First-principles data

At the optB86b-vdW level, orthorhombic intermetallic V3Rh5 (Amm2) shows a density of states N(E) averaged over approximately E_F ± 0.4 eV of 1.034 states/eV per atom.
At the r²SCAN level, a neutral missing Hf atom (next to 3 Hf, 1 Nb and 12 V) in monoclinic intermetallic Hf3NbV8 (Cm) (supercell of 36 atoms) shows a density of states N(E) averaged over approximately E_F ± 0.4 eV of 1.411 states/eV per atom.
At the r2SCAN-L level, rhombohedral intermetallic MgY4Zn2Al (R-3m) shows a density of states N(E) averaged over approximately E_F ± 0.4 eV of 0.813 states/eV per atom.
At the DFT-LDA level, a neutral Ga-on-Ru antisite in Mg2RuGa3 (R-3m) (24-atom cell) shows a density of states N(E) averaged over approximately E_F ± 0.4 eV of 0.349 states/eV per atom.
At the rVV10 level, a substitutional As impurity at the Se site (next to 2 Ta and 1 Zr) in triclinic zirconium tantalum selenide (Zr2TaSe6) (P-1) (on 1 of 24 sublattice sites) shows a density of states N(E) averaged over approximately E_F ± 0.4 eV of 0.336 states/eV per atom.
At the r2SCAN+SOC level, a neutral Ta-on-W antisite defect in tetragonal intermetallic TaWRu6 (P4/mmm) (supercell of 32 atoms) shows a density of states N(E) averaged over approximately E_F ± 0.4 eV of 1.000 states/eV per atom.
At the r²SCAN level, a substitutional Au impurity at the Pt site in cubic intermetallic Fe3Pt (Pm-3n) (on 1 of 8 sublattice sites) shows a density of states N(E) averaged over approximately E_F ± 0.4 eV of 0.515 states/eV per atom, a spin polarization P close to the Fermi level of -49.84 %, a total spin magnetic moment of the cell of 72.46 μ_B and a largest local spin magnetic moment μ_spin of 2.952 μ_B.
At the r²SCAN level, Hf4P3O (Cmmm) shows a density of states N(E) averaged over approximately E_F ± 0.4 eV of 0.482 states/eV per atom.
According to r²SCAN, a substitutional Sn impurity at the Sb site in tetragonal Ba2SbTe5 (I4mm) (on 1 of 4 sublattice sites) has a density of states N(E) averaged over approximately E_F ± 0.4 eV of 0.228 states/eV per atom.
According to AM05, WCo4NiSi9 (R3m) has a density of states N(E) averaged over approximately E_F ± 0.4 eV of 0.322 states/eV per atom.
At the r²SCAN level, a neutral Sb-on-Pd antisite (site 1 of 3) in Sr2Pd4As3Sb (P-4m2) (30-atom cell) shows a density of states N(E) averaged over approximately E_F ± 0.4 eV of 0.420 states/eV per atom.
According to r²SCAN, a substitutional Cd impurity at the Cu site (site 1 of 2) in famatinite-type Cu3AsSe4 (6.67% Cd doping) (remark: doubtful: the average over energy may be far from the value at the Fermi level itself, and can even change the other way) has a density of states N(E) averaged over approximately E_F ± 0.4 eV of 0.337 states/eV per atom.
According to HSE, a neutral Cu-on-La antisite defect in tetragonal intermetallic Ca2LaCu (P4mm) (supercell of 32 atoms) has a density of states N(E) averaged over approximately E_F ± 0.4 eV of 0.807 states/eV per atom.
At the r²SCAN level, a neutral missing Co atom (next to 11 Co and 1 Pd) in tetragonal intermetallic Co8Pd (I4/mmm) (supercell of 27 atoms) shows a density of states N(E) averaged over approximately E_F ± 0.4 eV of 0.788 states/eV per atom, a spin polarization P close to the Fermi level of -68.91 %, a total spin magnetic moment of the cell of 44.14 μ_B and a largest local spin magnetic moment μ_spin of 2.024 μ_B.
At the DFT-LDA level, Cd substituting for Mg in Mg3RhPd2Ga3 (P-62m) (1 in 9) shows a density of states N(E) averaged over approximately E_F ± 0.4 eV of 0.409 states/eV per atom.
At the HSE level, a substitutional Li impurity at the Ni site (site 1 of 2) in tetragonal cobalt platinum nickel silicide (CoPt3Ni2Si6) (P4mm) (on 1 of 8 sublattice sites) shows a density of states N(E) averaged over approximately E_F ± 0.4 eV of 0.155 states/eV per atom.
At the HSEsol level, rhombohedral platinum silver fluoride (PtAgF6) (R-3) shows a density of states N(E) averaged over approximately E_F ± 0.4 eV of 0.573 states/eV per atom.
According to r²SCAN, a substitutional Ni impurity at the Zn site in hexagonal intermetallic Cu3Zn (P6_3/mmc) (on 1 of 6 sublattice sites) (remark: doubtful) has a density of states N(E) averaged over approximately E_F ± 0.4 eV of 0.308 states/eV per atom.
According to MVS, a neutral Sn-on-Ta antisite defect in trigonal TaSnSSe3 (P3m1) (supercell of 24 atoms) has a density of states N(E) averaged over approximately E_F ± 0.4 eV of 0.211 states/eV per atom.
At the LDA+SOC level, Rh substituting for Pt in Pt2Si3 (P63/mmc) (6.25% Rh) shows a density of states N(E) averaged over approximately E_F ± 0.4 eV of 0.290 states/eV per atom.
At the AM05 level, a substitutional Pt impurity at the Ir site (11-fold site) in rhombohedral intermetallic Zr2Ir3In2 (R-3m) (16.7% Pt doping) shows a density of states N(E) averaged over approximately E_F ± 0.4 eV of 0.399 states/eV per atom.
According to HSE, a neutral missing Ni atom (site 2 of 3) in tetragonal nickel antimonide (Ni3Sb) (I4/mmm) (supercell of 32 atoms) has a density of states N(E) averaged over approximately E_F ± 0.4 eV of 0.377 states/eV per atom.
At the vdW-DF-cx level, Zr3AlC2 MAX phase (P6_3/mmc) shows a density of states N(E) averaged over approximately E_F ± 0.4 eV of 0.308 states/eV per atom.
At the GGA-PBEsol level, cubic Ca3GeN (Pm-3m) shows a density of states N(E) averaged over approximately E_F ± 0.4 eV of 0.673 states/eV per atom.